Q: What does r²SCAN+rVV10 and r²SCAN give for Mg3Hg2Se5 (I-4m2)?
A: The elastic stiffness constant C11 is 77.3 GPa, the elastic stiffness constant C12 is 32.7 GPa, the elastic stiffness constant C13 is 46.2 GPa, the elastic stiffness constant C33 is 60.4 GPa, the elastic stiffness constant C44 is 22.3 GPa and the elastic stiffness constant C66 is 8.9 GPa.

Task: estimate the r2SCAN meta-GGA result for Al4GeS7 (Pmn2_1).
Answer: elastic stiffness constant C44 9.6 GPa, elastic stiffness constant C55 7.4 GPa and elastic stiffness constant C66 16.8 GPa

Q: What does r2SCAN meta-GGA give for TiMnRhSi (F-43m)?
A: The elastic stiffness constant C11 is 434 GPa, the elastic stiffness constant C12 is 143 GPa and the elastic stiffness constant C44 is 126 GPa.

Q: What does r²SCAN+U and HSE06 give for KNiPO4 (Pna21)?
A: The elastic stiffness constant C44 is 41.8 GPa, the elastic stiffness constant C55 is 25.2 GPa and the elastic stiffness constant C66 is 31.9 GPa.

Q: What does r²SCAN+rVV10 and r²SCAN give for CsHoSiS4 (P212121)?
A: The elastic stiffness constant C11 is 60.1 GPa, the elastic stiffness constant C12 is 16.6 GPa, the elastic stiffness constant C13 is 11.0 GPa, the elastic stiffness constant C22 is 77.6 GPa, the elastic stiffness constant C23 is 11.7 GPa and the elastic stiffness constant C33 is 51.8 GPa.

Task: estimate the r2SCAN meta-GGA result for Cu3POSe3 (Cm).
Answer: elastic stiffness constant C44 34.1 GPa, elastic stiffness constant C55 29.6 GPa, elastic stiffness constant C66 12.3 GPa, elastic stiffness constant C15 -7.0 GPa, elastic stiffness constant C25 -14.2 GPa and elastic stiffness constant C35 -9.5 GPa

Task: estimate the r²SCAN+rVV10 and r²SCAN result for CaGeTe2 (Pm).
Answer: elastic stiffness constant C11 60.5 GPa, elastic stiffness constant C12 33.2 GPa, elastic stiffness constant C13 7.2 GPa, elastic stiffness constant C22 78.3 GPa, elastic stiffness constant C23 7.9 GPa and elastic stiffness constant C33 84.3 GPa

Task: estimate the r2SCAN meta-GGA result for CaBi2ZrO6 (R3).
Answer: elastic stiffness constant C11 133 GPa, elastic stiffness constant C12 88.2 GPa, elastic stiffness constant C13 27.9 GPa, elastic stiffness constant C33 87.6 GPa, elastic stiffness constant C44 27.3 GPa and elastic stiffness constant C14 14.0 GPa

Q: What does r2SCAN meta-GGA give for BeSnAsP (I2_12_12_1)?
A: The elastic stiffness constant C44 is 61.6 GPa, the elastic stiffness constant C55 is 61.4 GPa and the elastic stiffness constant C66 is 64.7 GPa.

Task: estimate the r2SCAN meta-GGA result for AgHgPS4 (Pc).
Answer: elastic stiffness constant C46 -0.1 GPa

Task: estimate the r2SCAN meta-GGA result for 27H-carborundum (P3m1).
Answer: elastic stiffness constant C11 524 GPa, elastic stiffness constant C12 110 GPa, elastic stiffness constant C13 51.7 GPa, elastic stiffness constant C33 576 GPa, elastic stiffness constant C44 174 GPa and elastic stiffness constant C14 -6.3 GPa

Q: What does r2SCAN meta-GGA give for SbB2O4F (P32)?
A: The elastic stiffness constant C15 is -10.1 GPa.

Q: What does r2SCAN meta-GGA give for Bi10Mo3O24 (C2)?
A: The elastic stiffness constant C46 is 3.0 GPa.

Q: What does r2SCAN meta-GGA give for wurtzite lithium bromide?
A: The elastic stiffness constant C11 is 30.9 GPa, the elastic stiffness constant C12 is 17.2 GPa, the elastic stiffness constant C13 is 15.2 GPa, the elastic stiffness constant C33 is 32.5 GPa and the elastic stiffness constant C44 is 6.9 GPa.

Q: What does r2SCAN meta-GGA give for Ba2Ti6O11N2 (Cm)?
A: The elastic stiffness constant C11 is 182 GPa, the elastic stiffness constant C12 is 111 GPa, the elastic stiffness constant C13 is 83.7 GPa, the elastic stiffness constant C22 is 311 GPa, the elastic stiffness constant C23 is 92.7 GPa and the elastic stiffness constant C33 is 278 GPa.

Task: estimate the r²SCAN+rVV10 and r²SCAN result for Ba2LaInS5 (Cmc21).
Answer: elastic stiffness constant C44 22.4 GPa, elastic stiffness constant C55 35.2 GPa and elastic stiffness constant C66 28.2 GPa

Q: What does r²SCAN and HSE06 give for lithium ozonide (Imm2)?
A: The elastic stiffness constant C11 is 59.6 GPa, the elastic stiffness constant C12 is 15.5 GPa, the elastic stiffness constant C13 is 19.8 GPa, the elastic stiffness constant C22 is 178 GPa, the elastic stiffness constant C23 is 30.1 GPa and the elastic stiffness constant C33 is 71.2 GPa.

Task: estimate the r2SCAN meta-GGA result for RbVO2(SO4)·3H2O (P2_1).
Answer: elastic stiffness constant C11 142 GPa, elastic stiffness constant C12 14.7 GPa, elastic stiffness constant C13 25.1 GPa, elastic stiffness constant C22 44.5 GPa, elastic stiffness constant C23 17.9 GPa and elastic stiffness constant C33 49.3 GPa

Task: estimate the r²SCAN+rVV10 and r²SCAN result for TlTbP2Se6 (P2_1).
Answer: elastic stiffness constant C11 59.6 GPa, elastic stiffness constant C12 21.5 GPa, elastic stiffness constant C13 19.2 GPa, elastic stiffness constant C22 48.6 GPa, elastic stiffness constant C23 22.7 GPa and elastic stiffness constant C33 37.3 GPa

Task: estimate the r2SCAN meta-GGA result for SnV4O12 (C2).
Answer: elastic stiffness constant C11 85.3 GPa, elastic stiffness constant C12 41.0 GPa, elastic stiffness constant C13 21.9 GPa, elastic stiffness constant C22 60.1 GPa, elastic stiffness constant C23 23.1 GPa and elastic stiffness constant C33 92.2 GPa

Q: What does r²SCAN+rVV10 and r²SCAN give for ordered Hg0.25Cd0.75S (Pmn2_1)?
A: The elastic stiffness constant C11 is 83.8 GPa, the elastic stiffness constant C12 is 55.3 GPa, the elastic stiffness constant C13 is 48.1 GPa, the elastic stiffness constant C22 is 83.7 GPa, the elastic stiffness constant C23 is 48.1 GPa and the elastic stiffness constant C33 is 94.4 GPa.

Q: What does r²SCAN+rVV10 and r²SCAN give for BeCN2 (Cm)?
A: The elastic stiffness constant C46 is -67.1 GPa.

Task: estimate the r2SCAN meta-GGA result for ZnSnAsP (I2_12_12_1).
Answer: elastic stiffness constant C44 51.6 GPa, elastic stiffness constant C55 51.0 GPa and elastic stiffness constant C66 51.9 GPa

Q: What does r²SCAN+rVV10 and r²SCAN give for YInGeS4 (P21)?
A: The elastic stiffness constant C46 is 1.2 GPa.